Calculations on OsLa2 (Pnma) with revTPSS yield a net spin moment of 0.0 μ_B/atom. Calculations on Cs2PbCl6 (caesium hexachloroplumbate(IV)) (Fm-3m) with r2SCAN+rVV10 yield a net spin moment of 0.0 μ_B/atom. Calculations on Y2PtSn (Fm-3m) with r2SCAN+rVV10 yield a net spin moment of 0.0 μ_B/atom. With r2SCAN, we obtain for Ir3Sm2Ge5 (Ibam) (remark: 4f moments left out) a net spin moment of 0.0 μ_B/atom. With r2SCAN, we obtain for SrLaO4 (Cm) (remark: the magnetic order is undecided) a net spin moment of 0.2 μ_B/atom. With r2SCAN, we obtain for ScYSi2O7 (C2) a net spin moment of 0.0 μ_B/atom. Calculations on Ga2PbGeS6 (Fdd2) with r2SCAN+rVV10 yield a net spin moment of 0.0 μ_B/atom. With r2SCAN, we obtain for Ta5Ba3O15 (P4/mbm) a net spin moment of 0.0 μ_B/atom.